- lithium niobite (LiNbO₂), negative charge carriers (e⁻): PBEsol on HSE06 bands + spin-orbit coupling drift mobility at 300 K (a) 13 cm²/(V s), drift mobility at 300 K (c) 1.8 cm²/(V s)
- GaAlSb2 in P-4m2, holes: PBEsol on HSE06 bands + spin-orbit coupling drift mobility at 300 K (a) 660 cm²/(V s), drift mobility at 300 K (c) 680 cm²/(V s)
- 2H-gallium monosulfide, negative charge carriers (e⁻): PBEsol on HSE06 bands drift mobility at 300 K (a) 52 cm²/(V s), drift mobility at 300 K (c) 22 cm²/(V s)
- cubic aluminium arsenide, negative charge carriers (e⁻): PBEsol on HSE06 bands (remark: The power factor isn't converged with the carriers' mesh of wavevectors) drift mobility at 300 K 550 cm²/(V s), weighted mobility at 300 K 350 cm²/(V s), diffusion coefficient at 300 K 14 cm²/s, momentum relaxation time at 300 K 100 fs, acoustic branches share of resistance to nearest 5 percent 15, conductivity mass at 300 K 0.33 m_e
- cubic ceric oxide, negative charge carriers (e⁻): PBEsol on HSE06 bands + spin-orbit coupling (remark: At their thermal speed the carriers would travel less than 0.5 nm between collisions, so transport in bands, which the calculation assumes, doesn't hold) drift mobility at 300 K 2.4 cm²/(V s), weighted mobility at 300 K 170 cm²/(V s), diffusion coefficient at 300 K 0.062 cm²/s, momentum relaxation time at 300 K 8.2 fs, acoustic branches share of resistance to nearest 5 percent 0.00, conductivity mass at 300 K 6.0 m_e
- tetragonal ordered Mg₀.₅Zn₀.₅Se in P4̄m2, free holes: PBEsol on HSE06 bands + spin-orbit coupling drift mobility at 300 K 34 cm²/(V s), weighted mobility at 300 K 50 cm²/(V s), diffusion coefficient at 300 K 0.88 cm²/s, momentum relaxation time at 300 K 19 fs, acoustic branches share of resistance to nearest 5 percent 10, conductivity mass at 300 K 0.96 m_e
- tetragonal ordered Hf₀.₂₅Zr₀.₇₅O₂ in I4̄2m, free holes: PBEsol on HSE06 bands + spin-orbit coupling (remark: At their thermal speed the carriers would travel less than 0.5 nm between collisions, so transport in bands, which the calculation assumes, doesn't hold) drift mobility at 300 K (a) 3.9 cm²/(V s), drift mobility at 300 K (c) 5.1 cm²/(V s)
- AgAlTe2 in I-42d, electrons: PBEsol on HSE06 bands + spin-orbit coupling drift mobility at 300 K 1400 cm²/(V s), weighted mobility at 300 K 74 cm²/(V s), diffusion coefficient at 300 K 36 cm²/s, momentum relaxation time at 300 K 120 fs, acoustic branches share of resistance to nearest 5 percent 5, conductivity mass at 300 K 0.15 m_e
- chalcopyrite copper thiogallate, negative charge carriers (e⁻): PBEsol on HSE06 bands drift mobility at 300 K (a) 910 cm²/(V s), drift mobility at 300 K (c) 840 cm²/(V s)
- A-type yttrium sesquioxide in P3̄m1, negative charge carriers (e⁻): PBEsol on HSE06 bands drift mobility at 300 K (a) 38 cm²/(V s), drift mobility at 300 K (c) 29 cm²/(V s)
- hexagonal cadmium(II) telluride, negative charge carriers (e⁻): PBEsol on HSE06 bands + spin-orbit coupling drift mobility at 300 K (a) 1500 cm²/(V s), drift mobility at 300 K (c) 1500 cm²/(V s)
- hexagonal dilithium peroxide in P6₃/mmc, free holes: PBEsol on HSE06 bands + spin-orbit coupling (remark: At their thermal speed the carriers would travel less than 0.5 nm between collisions, so transport in bands, which the calculation assumes, doesn't hold) drift mobility at 300 K 3.5 cm²/(V s), weighted mobility at 300 K 87 cm²/(V s), diffusion coefficient at 300 K 0.090 cm²/s, momentum relaxation time at 300 K 7.7 fs, acoustic branches share of resistance to nearest 5 percent 5, conductivity mass at 300 K 3.8 m_e
- PbS in Pnma, electrons: PBEsol on HSE06 bands + spin-orbit coupling drift mobility at 300 K (a) 98 cm²/(V s), drift mobility at 300 K (b) 130 cm²/(V s), drift mobility at 300 K (c) 120 cm²/(V s)
- chalcopyrite zinc silicon diarsenide in I4̄2d, free holes: PBEsol on HSE06 bands + spin-orbit coupling drift mobility at 300 K 690 cm²/(V s), weighted mobility at 300 K 150 cm²/(V s), diffusion coefficient at 300 K 18 cm²/s, momentum relaxation time at 300 K 150 fs, acoustic branches share of resistance to nearest 5 percent 10, conductivity mass at 300 K 0.38 m_e
- ilmenite-type zinc metagermanate in R3̄, free holes: PBEsol on HSE06 bands (remark: The mobility isn't shown to be converged with the carriers' mesh of wavevectors; At their thermal speed the carriers would travel less than 0.5 nm between collisions, so transport in bands, which the calculation assumes, doesn't hold) drift mobility at 300 K 3.6 cm²/(V s), weighted mobility at 300 K 130 cm²/(V s), diffusion coefficient at 300 K 0.093 cm²/s, momentum relaxation time at 300 K 6.1 fs, conductivity mass at 300 K 3.0 m_e, density of states mass of all valleys at 300 K 11 m_e
- spinel ZnGa2O4 in Fd-3m, electrons: PBEsol on HSE06 bands drift mobility at 300 K 370 cm²/(V s), weighted mobility at 300 K 54 cm²/(V s), diffusion coefficient at 300 K 9.6 cm²/s, momentum relaxation time at 300 K 61 fs, acoustic branches share of resistance to nearest 5 percent 0.00, conductivity mass at 300 K 0.28 m_e
- wurtzite GaN in P63mc, electrons: PBEsol on HSE06 bands drift mobility at 300 K 1800 cm²/(V s), weighted mobility at 300 K 160 cm²/(V s), diffusion coefficient at 300 K 47 cm²/s, momentum relaxation time at 300 K 210 fs, acoustic branches share of resistance to nearest 5 percent 15, conductivity mass at 300 K 0.21 m_e
- GeS2 in I-42d, holes: PBEsol on HSE06 bands + spin-orbit coupling (remark: The power factor isn't converged with the carriers' mesh of wavevectors) drift mobility at 300 K 31 cm²/(V s), weighted mobility at 300 K 29 cm²/(V s), diffusion coefficient at 300 K 0.80 cm²/s, momentum relaxation time at 300 K 18 fs, acoustic branches share of resistance to nearest 5 percent 5, conductivity mass at 300 K 1.0 m_e
- CuAu-ordered Ga2AsP in P-4m2, holes: PBEsol on HSE06 bands + spin-orbit coupling drift mobility at 300 K (a) 380 cm²/(V s), drift mobility at 300 K (c) 360 cm²/(V s)
- ferroelectric LiNbO3 in R3c, electrons: PBEsol on HSE06 bands + spin-orbit coupling (remark: Along at least one direction, the mobility isn't converged; The power factor isn't converged with the carriers' mesh of wavevectors) drift mobility at 300 K 8.0 cm²/(V s), weighted mobility at 300 K 86 cm²/(V s), diffusion coefficient at 300 K 0.21 cm²/s, momentum relaxation time at 300 K 6.7 fs, conductivity mass at 300 K 1.5 m_e, density of states mass of all valleys at 300 K 4.9 m_e
- chalcopyrite MgSiP2 in I-42d, holes: PBEsol on HSE06 bands + spin-orbit coupling drift mobility at 300 K 260 cm²/(V s), weighted mobility at 300 K 84 cm²/(V s), diffusion coefficient at 300 K 6.7 cm²/s, momentum relaxation time at 300 K 77 fs, acoustic branches share of resistance to nearest 5 percent 10, conductivity mass at 300 K 0.52 m_e
- tetragonal ordered MgTe₀.₇₅Se₀.₂₅ in P4̄m2, free holes: PBEsol on HSE06 bands + spin-orbit coupling drift mobility at 300 K 33 cm²/(V s), weighted mobility at 300 K 25 cm²/(V s), diffusion coefficient at 300 K 0.85 cm²/s, momentum relaxation time at 300 K 18 fs, acoustic branches share of resistance to nearest 5 percent 5, conductivity mass at 300 K 0.99 m_e
- CuAu-ordered Ga₀.₅Al₀.₅As in P4̄m2, negative charge carriers (e⁻): PBEsol on HSE06 bands + spin-orbit coupling drift mobility at 300 K 1700 cm²/(V s), weighted mobility at 300 K 260 cm²/(V s), diffusion coefficient at 300 K 44 cm²/s, momentum relaxation time at 300 K 160 fs, acoustic branches share of resistance to nearest 5 percent 15, conductivity mass at 300 K 0.17 m_e
- h-boron nitride in P6₃/mmc, free holes: PBEsol on HSE06 bands drift mobility at 300 K 78 cm²/(V s), weighted mobility at 300 K 1600 cm²/(V s), diffusion coefficient at 300 K 2.0 cm²/s, momentum relaxation time at 300 K 73 fs, acoustic branches share of resistance to nearest 5 percent 35, conductivity mass at 300 K 1.6 m_e
- γ-gallium monoselenide in R3m, negative charge carriers (e⁻): PBEsol on HSE06 bands (remark: The mobility isn't shown to be converged with the carriers' mesh of wavevectors; Its two meshes differ by a factor of 1.5 or more, so the mobility and what follows from it may be far off) drift mobility at 300 K (a) 490 cm²/(V s), drift mobility at 300 K (c) 570 cm²/(V s)
- ilmenite-type calcium metastannate, negative charge carriers (e⁻): PBEsol on HSE06 bands drift mobility at 300 K (a) 160 cm²/(V s), drift mobility at 300 K (c) 120 cm²/(V s)
- AgCd2InS4 in I-42m, electrons: PBEsol on HSE06 bands drift mobility at 300 K 540 cm²/(V s), weighted mobility at 300 K 37 cm²/(V s), diffusion coefficient at 300 K 14 cm²/s, momentum relaxation time at 300 K 55 fs, acoustic branches share of resistance to nearest 5 percent 5, conductivity mass at 300 K 0.18 m_e
- cubic ordered Mg₀.₂₅Zn₀.₇₅Se in P4̄3m, free holes: PBEsol on HSE06 bands + spin-orbit coupling drift mobility at 300 K 49 cm²/(V s), weighted mobility at 300 K 66 cm²/(V s), diffusion coefficient at 300 K 1.3 cm²/s, momentum relaxation time at 300 K 22 fs, acoustic branches share of resistance to nearest 5 percent 10, conductivity mass at 300 K 0.80 m_e
- delafossite CuScO2 in R-3m, electrons: PBEsol on HSE06 bands (remark: The mobility isn't shown to be converged with the carriers' mesh of wavevectors; The power factor isn't converged with the carriers' mesh of wavevectors) drift mobility at 300 K (a) 85 cm²/(V s), drift mobility at 300 K (c) 65 cm²/(V s)
- 2H-elemental silicon, free holes: PBEsol on HSE06 bands + spin-orbit coupling drift mobility at 300 K 1300 cm²/(V s), weighted mobility at 300 K 390 cm²/(V s), diffusion coefficient at 300 K 34 cm²/s, momentum relaxation time at 300 K 330 fs, acoustic branches share of resistance to nearest 5 percent 35, conductivity mass at 300 K 0.44 m_e
- GeSi3 in P-4m2, electrons: PBEsol on HSE06 bands drift mobility at 300 K (a) 1400 cm²/(V s), drift mobility at 300 K (c) 3500 cm²/(V s)
- B1 burnt lime, negative charge carriers (e⁻): PBEsol on HSE06 bands drift mobility at 300 K 91 cm²/(V s), weighted mobility at 300 K 130 cm²/(V s), diffusion coefficient at 300 K 2.4 cm²/s, momentum relaxation time at 300 K 29 fs, acoustic branches share of resistance to nearest 5 percent 0.00, conductivity mass at 300 K 0.56 m_e